{"formula": "BiReO₄", "sg": "Cmcm, #63", "xc": "r²SCAN+DMFT at 600 K with no U on the anions", "ratio of DMFT to DFT optical spectral weight up to 0.5 eV [%]": 91, "T_vis of a 10 nm film from DMFT [%]": 63.6, "DMFT solar absorptance of a flat metal surface [%]": 56, "α(633 nm) from DMFT [per μm]": 36.4, "DMFT reflectance at 633 nm [%]": 37, "energy gap of the paramagnetic phase in the DMFT optical-response calculation [eV]": 0.0}
{"formula": "GaTi₄N₃", "sg": "P6₃/mmc, #194", "xc": "r²SCAN+DMFT at 600 K with no U on the anions", "ratio of DMFT to DFT optical spectral weight up to 0.5 eV [%]": 112, "T_vis of a 10 nm metal film from DMFT [%]": 31, "α_sol (flat surface, DMFT) [%]": 38.3, "α(5000 nm) from DMFT [per μm]": 20.4, "DMFT reflectance at 5000 nm [%]": 78, "energy gap of the paramagnetic phase in the DMFT optical-response calculation [eV]": 0.0}
{"formula": "anti-CdI2-type Ti₂O", "xc": "r²SCAN+DMFT at 600 K with no U on the anions", "ratio of DMFT to DFT optical spectral weight up to 0.5 eV [%]": 90, "T_vis of a 10 nm metal film from DMFT [%]": 28, "α_sol (flat surface, DMFT) [%]": 45.7, "α(5000 nm) from DMFT [per μm]": 32.1, "DMFT reflectance at 5000 nm [%]": 91, "energy gap of the paramagnetic phase in the DMFT optical-response calculation [eV]": 0.0}
{"formula": "ordered Zr₀.₅Ti₀.₅N", "sg": "P4/mmm, #123", "xc": "r²SCAN+DMFT at 600 K with no U on the anions", "ratio of DMFT to DFT optical spectral weight up to 0.5 eV [%]": 90, "T_vis of a 10 nm metal film from DMFT [%]": 68, "α_sol (flat surface, DMFT) [%]": 25.9, "α(5000 nm) from DMFT [per μm]": 72.9, "DMFT reflectance at 5000 nm [%]": 97, "energy gap of the paramagnetic phase in the DMFT optical-response calculation [eV]": 0.0}